{"compound": "Ca3(BO3)2", "space_group": "Pnnm", "method": "r2SCAN", "modulus of rigidity (G) [GPa]": 50, "E [GPa]": 128}
{"compound": "Fe4Ni", "space_group": "Fmmm", "method": "r2SCAN", "modulus of rigidity (G) [GPa]": 55, "E [GPa]": 149}
{"compound": "V2Ga5", "space_group": "P4/mbm", "method": "r2SCAN", "modulus of rigidity (G) [GPa]": 85, "E [GPa]": 201}
{"compound": "Mg2Cu", "space_group": "Fddd", "method": "r2SCAN", "modulus of rigidity (G) [GPa]": 34, "E [GPa]": 85}
{"compound": "In3AlN4", "space_group": "Cm", "method": "r2SCAN", "modulus of rigidity (G) [GPa]": 68, "E [GPa]": 177}
{"compound": "Ca5Al2Bi6", "space_group": "Pbam", "method": "r2SCAN+rVV10", "modulus of rigidity (G) [GPa]": 23, "E [GPa]": 58}
{"compound": "Ti2Si", "space_group": "I4/mcm", "method": "PBEsol", "modulus of rigidity (G) [GPa]": 105, "E [GPa]": 256}
{"compound": "TiPdSi", "space_group": "Pnma", "method": "r2SCAN", "modulus of rigidity (G) [GPa]": 94, "E [GPa]": 241}
{"compound": "Ni2PdSi", "space_group": "Cmcm", "method": "r2SCAN", "modulus of rigidity (G) [GPa]": 68, "E [GPa]": 182}
{"compound": "Li2GeTe3", "space_group": "Cmc21", "method": "r2SCAN+rVV10", "modulus of rigidity (G) [GPa]": 9, "E [GPa]": 24}
{"compound": "MoGeSi", "space_group": "P4/nmm", "method": "r2SCAN", "modulus of rigidity (G) [GPa]": 171, "E [GPa]": 396}
{"compound": "cadmium diphosphide", "space_group": "I4122", "method": "r2SCAN+rVV10", "modulus of rigidity (G) [GPa]": 29, "E [GPa]": 74}